Computed values

| Formula | Symmetry | Method | Remark | ΔE_mix vs. Pmm2 In6PSb5 and Pmm2 Al6PSb5 [meV per atom] |
|---|---|---|---|---|
| orthorhombic Al4In2PSb5 | Aem2, No. 39 | N12-SX | doubtful: it includes the strain energy of another functional's geometry | 1.099 |
| orthorhombic Al11InP2Sb10 | Amm2, No. 38 | BEEF-vdW | doubtful: it includes the strain energy of another functional's geometry | 1.105 |